First-principles data

[the study of adsorption in BEEF-vdW (on RPBE's structures)] AlB2-type NbB2 (space group #191), (10-11) slab: spread of the adsorption energy of CO over BEEF-vdW's ensemble = 0.12 eV
[the study of adsorption in BEEF-vdW (on RPBE's structures)] Ta2NbC3 (space group P-3m1), (01-12) surface, slab: large: spread of the adsorption energy of CO over BEEF-vdW's ensemble = 0.14 eV
[the study of adsorption in BEEF-vdW (on RPBE's structures)] Hf3FeSi3 (space group #12), (20-1) slab: spread of the adsorption energy of CO over BEEF-vdW's ensemble = 0.23 eV
[the study of adsorption in BEEF-vdW (on RPBE's structures)] CaRh4P3 (space group #123), (001) slab: spread of the adsorption energy of CO over BEEF-vdW's ensemble = 0.22 eV
[the study of adsorption in BEEF-vdW (on RPBE's structures)] Li6Pt2Cu (space group #166), (11-20) slab: spread of the adsorption energy of CO over BEEF-vdW's ensemble = 0.28 eV
[the study of adsorption in BEEF-vdW (on RPBE's structures)] Sr4Nb5O15 (space group #12), (111) slab: spread of the adsorption energy of CO over BEEF-vdW's ensemble = 0.15 eV
[the study of adsorption in BEEF-vdW (on RPBE's structures)] Fe2P-type Pt2Ge, (11-21) slab: spread of the adsorption energy of CO over BEEF-vdW's ensemble = 0.19 eV
[the study of adsorption in BEEF-vdW (on RPBE's structures)] CaPtSi2 (space group #63), (110) slab: spread of the adsorption energy of CO over BEEF-vdW's ensemble = 0.18 eV